Simulation summary

fluorinated anatase TiO2(001), with 4.7 terminal F per nm², after adsorbing 1.6 HF per nm², 1.28 nm² cell | r2SCAN+rVV10 (remark: a rebuilt layer, which a real surface needn't reach) | ΔV_vac relative to the unmodified surface, referenced to the bulk-like potential in the slab interior: -0.54 eV